Simulation summary

According to MACE-MPA-0 (machine-learned potential), Co₂Ni₃PtCu₈ (space group C2) has a Voigt–Reuss–Hill shear modulus of 61.59 GPa, a Young's modulus E in the Hill approximation of 163.3 GPa, a highest phonon frequency at q = 0 for the cell used in the calculation of 246.7 cm⁻¹, an enthalpy of mixing ΔH_mix from the Immm end members CoPt₂Cu₄ and CoNi₂Cu₄ of 0.363 meV/atom, a Poisson's ratio (Voigt–Reuss–Hill average) of 0.326 and a longitudinal wave velocity of the polycrystalline aggregate of 4.901 km/s.